We ran DD-PBE0 on HSE06 geometries on the point defect Mg_Si in 3C-silicon carbide (3C polytype, charge +1, spin 3/2, about Td symmetry, nucleus: Si with 4 C at 1.88 Å, 4.61 Å from the atom with the most spin, mean of 12 alike) (remark: the isotropic part lacks core polarization) and found that its A_iso(²⁹Si) is 0.07 MHz and its anisotropic HF interaction constant b for ²⁹Si (defined by A∥ = a + 2b) is -0.43 MHz.
When the Au_Si–Liᵢ complex in diamond cubic silicon (Fd3̄m) (charge -1, spin 1/2, about C1 symmetry, nucleus: Si with 3 Si at 2.32 to 2.36 Å, 1 Au at 2.41 Å and 1 Li at 2.69 Å, 3.81 Å from the atom with the most spin) is calculated with PBEsol on HSE06 geometries (remark: rough, as it's sensitive to the k-mesh; the isotropic part lacks core polarization), the A_iso(²⁹Si) is -19.4 MHz and the anisotropic HF interaction constant b for ²⁹Si (defined by A∥ = a + 2b) is -6.79 MHz.